First-principles data

In₂Cu₃ScO₆ in C2/m, neutral indium vacancy (VIn), 36-atom cell by GGA-PBEsol -> net spin moment of the cell 3 μB, largest spin moment on one atom 0.225 μB
Sn₂PbSSe₂ in P3m1, bismuth incorporated on the tin sublattice (BiSn) (next to 3 S and 3 Se), 25% Bi by GGA-PBEsol (remark: doubtful) -> net spin moment of the cell 0.117 μB, largest spin moment on one atom 0.010 μB
ordered Ge₀.₂₅Si₀.₇₅ in P3m1, neutral germanium vacancy (VGe) (site 4 of 4), 48-atom cell by GGA-PBEsol (remark: doubtful: the moment doesn't fit the electron count, so bands are partly filled on this k-mesh) -> net spin moment of the cell 0.500 μB, largest spin moment on one atom 0.079 μB
H₂CoO₂ in C2/m, silver incorporated on the cobalt sublattice (AgCo), 1 in 6 by r2SCAN+rVV10 (remark: doubtful: the moment doesn't fit the electron count, so bands are partly filled on this k-mesh) -> net spin moment of the cell 3.25 μB, largest spin moment on one atom 2.707 μB
ordered Ge₂.₅Si₀.₅N₄ in Pm, indium incorporated on the germanium sublattice (InGe) (site 3 of 5), 20% In by LDA (remark: doubtful) -> net spin moment of the cell 0.193 μB, largest spin moment on one atom 0.068 μB
ε-indium monoselenide in P-6m2, neutral indium vacancy (VIn) (site 1 of 2), 32-atom cell by PBE+D3(BJ) (remark: doubtful: the moment doesn't fit the electron count, so bands are partly filled on this k-mesh) -> net spin moment of the cell 0.555 μB, largest spin moment on one atom 0.039 μB
MnB₂VO₆ in R-3, indium incorporated on the vanadium sublattice (In_V), 1 in 4 by HSE03 -> net spin moment of the cell 22 μB, largest spin moment on one atom 4.098 μB
ordered Sc₀.₅In₀.₅N in R-3m, neutral indium vacancy (VIn), 28-atom cell by GGA-PBE (remark: doubtful) -> net spin moment of the cell 0.288 μB, largest spin moment on one atom 0.033 μB
BaZrO3 in I4/mcm, N substituting for O (site 2 of 2), 8.33% N by GGA-PBEsol -> net spin moment of the cell 1 μB
RuGe in Pm-3m, platinum incorporated on the ruthenium sublattice (PtRu), 1 in 16 by optB88-vdW -> net spin moment of the cell 0.003 μB, largest spin moment on one atom 0.001 μB
LiSi₂N₃ in Cmc2₁, neutral interstitial hydrogen (Hᵢ), 36-atom cell by GGA-PBEsol -> net spin moment of the cell 1 μB, largest spin moment on one atom 0.058 μB
beta-Ga2O3 in C2/m, neutral Ga vacancy (6-fold site), 30-atom cell by PBE+D3(BJ) -> net spin moment of the cell 3 μB, largest spin moment on one atom 0.549 μB
CrMoS₂Se₂ in P3m1, iodine incorporated on the selenium sublattice (ISe) (next to 3 Mo), 25% I by PBE+D3(BJ) (remark: doubtful) -> net spin moment of the cell 0.174 μB, largest spin moment on one atom 0.110 μB
ordered WS₀.₅Se₁.₅ in P3m1, neutral tungsten vacancy (VW) (next to 3 S and 3 Se), 24-atom cell by PBE+D3(BJ) (remark: doubtful) -> net spin moment of the cell 0.376 μB, largest spin moment on one atom 0.059 μB
2H-CuGaO2 in P63/mmc, F substituting for O, 25% F by PBE0 (remark: doubtful) -> net spin moment of the cell 0.056 μB, largest spin moment on one atom 0.022 μB
ordered Cd₀.₅Zn₀.₅O in R3m, neutral cadmium vacancy (VCd), 28-atom cell by PBE+D3 -> net spin moment of the cell 1.929 μB, largest spin moment on one atom 0.255 μB